DFT results

At the r²SCAN ΔSCF on r²SCAN+rVV10 geometries level, an O atom (bonded to N, and to Hf of the surface) of intact adsorbed N2O on fluorinated m-HfO2(001) with 7.6 bridging F/nm² (coverage 0.95 per nm²) (remark: its lab check passed, but had no case like this; one of several forms of this termination; the surface is metastable, as it has a lower form) shows an EB(O 1s) (adsorbate-free surface E_vac = 0, calibrated to one experimental line) of 541.57 eV, a XPS chemical shift of O 1s from the substrate component of 5.13 eV, an initial-state contribution to the substrate-referenced oxygen 1s binding-energy shift of 3.23 eV and a final-state (screening) contribution to the O 1s binding energy shift from the substrate line of 1.90 eV. According to r²SCAN ΔSCF on r²SCAN+rVV10 geometries, a surface O atom (bonded to H and Si, and to La of the adsorbate; 0.2 Å below the adsorbate-free surface's top heavy atom) beside the adsorbed product of the step O-La(C5H5)2* + O3 → O-La(C5H5)(C5H5O3)* (earlier: LaCp3 binds at O-H and loses Cp as CpH) on α-cristobalite SiO2(101) with 4.9 single silanols per nm² (coverage 0.61 per nm²) (remark: its lab check passed, but had no case like this; the product may have lower forms) has an EB(O 1s) (adsorbate-free surface E_vac = 0, calibrated to one experimental line) of 537.94 eV, a XPS chemical shift of O 1s from the substrate component of -0.03 eV, an initial-state contribution to the substrate-referenced oxygen 1s binding-energy shift of 0.37 eV and a final-state (screening) contribution to the O 1s binding energy shift from the substrate line of -0.40 eV.